| crystal | system | theory | remark | passivation reaction energy (negative if exothermic) exchanging atoms with hcp Mg and α-Ga (Fermi level at mid-gap of In0.5Ga0.5As) [eV] |
|---|---|---|---|---|
| a Ga dangling bond (backed by two As and one O) with Mg in place of the Ga near the interface of Al2O3 on cation-terminated In0.5Ga0.5As(001) | 0.4 Å into the In0.5Ga0.5As from interface 1, the upper cation-terminated (001) face of In0.5Ga0.5As against Al2O3 | r²SCAN | one site in one model; not checked against measurements | -1.49 |